| Compound | Space group | System | Method | Remark | Result |
|---|---|---|---|---|---|
| TiCdLi₂O₄ | Pmn2₁, #31 | temperature: 300, grain: 20 | r2SCAN meta-GGA | - | maximum directional lattice thermal conductivity at room temperature from the Boltzmann transport equation with r2SCAN 8.38 W/(m·K); direction-averaged phonon thermal conductivity of the isotopically pure crystal at room temperature from the Boltzmann transport equation with r2SCAN 6.02 W/(m·K); four-phonon contribution to the total scattering rate of heat-carrying phonons at room temperature (BTE, r2SCAN) 8.1 %; Λ at κ_cum/κL = 0.5 (r2SCAN phonon BTE, 300 K) 49.7 nm; κ_lat along the a axis at room temperature from the phonon Boltzmann equation in r2SCAN 8.38 W/(m·K); lattice thermal conductivity along the b axis at room temperature (BTE, r2SCAN) 3.60 W/(m·K) |
| MgCu₂SiTe₄ | I4̄2m, #121 | - | r2SCAN meta-GGA | - | maximum directional lattice thermal conductivity at room temperature from the Boltzmann transport equation with r2SCAN 6.41 W/(m·K) |
| ZnCa₄O₅ | R3̄m, #166 | temperature: 300 | r2SCAN meta-GGA | - | maximum directional lattice thermal conductivity at room temperature from the Boltzmann transport equation with r2SCAN 3.52 W/(m·K); direction-averaged phonon thermal conductivity of the isotopically pure crystal at room temperature from the Boltzmann transport equation with r2SCAN 2.87 W/(m·K); four-phonon contribution to the total scattering rate of heat-carrying phonons at room temperature (BTE, r2SCAN) 24.0 %; Λ at κ_cum/κL = 0.5 (r2SCAN phonon BTE, 300 K) 2.1 nm; κ_lat along the a axis at room temperature from the phonon Boltzmann equation in r2SCAN 3.52 W/(m·K); lattice thermal conductivity along the b axis at room temperature (BTE, r2SCAN) 3.52 W/(m·K) |
| MoHfN₂ | P6̄m2, #187 | temperature: 300 | r2SCAN meta-GGA | without scattering by electrons; metallic, and in good metals electrons carry most of the heat; the lattice part leaves out scattering by electrons, so may be too high | maximum directional lattice thermal conductivity at room temperature from the Boltzmann transport equation with r2SCAN 85.45 W/(m·K); direction-averaged phonon thermal conductivity of the isotopically pure crystal at room temperature from the Boltzmann transport equation with r2SCAN 80.45 W/(m·K); κ_lat along the a axis at room temperature from the phonon Boltzmann equation in r2SCAN 85.45 W/(m·K); lattice thermal conductivity along the b axis at room temperature (BTE, r2SCAN) 85.45 W/(m·K); lattice thermal conductivity along [001] at room temperature obtained by solving the BTE with r2SCAN force constants 33.12 W/(m·K) |
| TiLi₂F₆ | P4₂/mnm, #136 | - | r2SCAN meta-GGA | - | maximum directional lattice thermal conductivity at room temperature from the Boltzmann transport equation with r2SCAN 3.07 W/(m·K) |
| Mg3HgTe4 | I-42m | temperature: 300 | r2SCAN+rVV10 | - | maximum directional lattice thermal conductivity at room temperature from the Boltzmann transport equation with r2SCAN 1.96 W/(m·K); direction-averaged phonon thermal conductivity of the isotopically pure crystal at room temperature from the Boltzmann transport equation with r2SCAN 1.93 W/(m·K); four-phonon contribution to the total scattering rate of heat-carrying phonons at room temperature (BTE, r2SCAN) 25.4 %; Λ at κ_cum/κL = 0.5 (r2SCAN phonon BTE, 300 K) 59.5 nm; κ_lat along the a axis at room temperature from the phonon Boltzmann equation in r2SCAN 1.96 W/(m·K); lattice thermal conductivity along the b axis at room temperature (BTE, r2SCAN) 1.96 W/(m·K) |
| NaGeSbO₅ | C2/c, #15 | - | r2SCAN+rVV10 | - | maximum directional lattice thermal conductivity at room temperature from the Boltzmann transport equation with r2SCAN 4.56 W/(m·K) |
| GaS | R-3m | - | r2SCAN+rVV10 | - | maximum directional lattice thermal conductivity at room temperature from the Boltzmann transport equation with r2SCAN 33.34 W/(m·K) |
| ScBi₃S₆ | R3̄, #148 | - | r2SCAN+rVV10 | - | maximum directional lattice thermal conductivity at room temperature from the Boltzmann transport equation with r2SCAN 1.42 W/(m·K) |
| huntite-type YGa₃B₄O₁₂ | - | - | r2SCAN meta-GGA | - | maximum directional lattice thermal conductivity at room temperature from the Boltzmann transport equation with r2SCAN 5.30 W/(m·K) |
| 2H-SiC | P6₃mc, #186 | - | r2SCAN meta-GGA | - | maximum directional lattice thermal conductivity at room temperature from the Boltzmann transport equation with r2SCAN 501.60 W/(m·K) |
| AuPO₄ | C2/c, #15 | - | r2SCAN meta-GGA | - | maximum directional lattice thermal conductivity at room temperature from the Boltzmann transport equation with r2SCAN 17.44 W/(m·K); lattice thermal conductivity enhancement on isotopic purification at room temperature (r2SCAN) 0.04 % |
| chalcopyrite AlCuTe₂ | - | - | r2SCAN meta-GGA | - | maximum directional lattice thermal conductivity at room temperature from the Boltzmann transport equation with r2SCAN 9.91 W/(m·K) |
| BeZn₃Se₄ | I4̄2m, #121 | temperature: 300 | r2SCAN meta-GGA | - | maximum directional lattice thermal conductivity at room temperature from the Boltzmann transport equation with r2SCAN 15.45 W/(m·K); direction-averaged phonon thermal conductivity of the isotopically pure crystal at room temperature from the Boltzmann transport equation with r2SCAN 16.19 W/(m·K); four-phonon contribution to the total scattering rate of heat-carrying phonons at room temperature (BTE, r2SCAN) 13.0 %; Λ at κ_cum/κL = 0.5 (r2SCAN phonon BTE, 300 K) 157.5 nm; κ_lat along the a axis at room temperature from the phonon Boltzmann equation in r2SCAN 15.45 W/(m·K); lattice thermal conductivity along the b axis at room temperature (BTE, r2SCAN) 15.45 W/(m·K) |
| Sn3S4 | C2/m | - | r2SCAN+rVV10 | - | maximum directional lattice thermal conductivity at room temperature from the Boltzmann transport equation with r2SCAN 2.20 W/(m·K) |
| wurtzite-derived Zn₂PN₃ | - | - | r2SCAN meta-GGA | - | maximum directional lattice thermal conductivity at room temperature from the Boltzmann transport equation with r2SCAN 33.85 W/(m·K) |
| CaP | P6̄2m, #189 | - | r2SCAN meta-GGA | - | maximum directional lattice thermal conductivity at room temperature from the Boltzmann transport equation with r2SCAN 8.97 W/(m·K) |
| Sr3CaO4 | Cmmm | - | r2SCAN meta-GGA | - | maximum directional lattice thermal conductivity at room temperature from the Boltzmann transport equation with r2SCAN 7.37 W/(m·K) |
| Si₂BAs | I4̄2d, #122 | - | r2SCAN meta-GGA | - | maximum directional lattice thermal conductivity at room temperature from the Boltzmann transport equation with r2SCAN 89.42 W/(m·K); lattice thermal conductivity enhancement on isotopic purification at room temperature (r2SCAN) 2.55 % |
| CdCu₂GeTe₂S₂ | C2, #5 | - | r2SCAN meta-GGA | - | maximum directional lattice thermal conductivity at room temperature from the Boltzmann transport equation with r2SCAN 3.92 W/(m·K) |
| CdAg₂GeS₄ | Pna2₁, #33 | - | r2SCAN meta-GGA | - | maximum directional lattice thermal conductivity at room temperature from the Boltzmann transport equation with r2SCAN 0.53 W/(m·K) |
| In₂Ag₂Te₃Se | C2, #5 | - | r2SCAN+rVV10 | - | maximum directional lattice thermal conductivity at room temperature from the Boltzmann transport equation with r2SCAN 1.14 W/(m·K) |
| TiGeO₄ | Cmmm, #65 | - | r2SCAN meta-GGA | - | maximum directional lattice thermal conductivity at room temperature from the Boltzmann transport equation with r2SCAN 27.62 W/(m·K) |
| ZrCa₂O₄ | P4₁22, #91 | - | r2SCAN meta-GGA | - | maximum directional lattice thermal conductivity at room temperature from the Boltzmann transport equation with r2SCAN 9.91 W/(m·K) |